KNbO$_{3}$(001) thin-film capacitor (polar tetragonal P4mm phase) with Rh-terminated RhAl(001) electrodes at zero bias (short circuit), 16 cation planes thick, ending in NbO2 below and KO above, CsCl-type RhAl strained to fit the film, abrupt single-domain model, polarized toward the top interface, reached by spontaneous reversal from the opposite polarity
functional: r2SCAN+rVV10
remark: not checked against measurements; the electrode is strained by up to 5.6%
mid-film ε$_{⊥}$ (vs. bulk clamped to the film's in-plane lattice): -0.2 %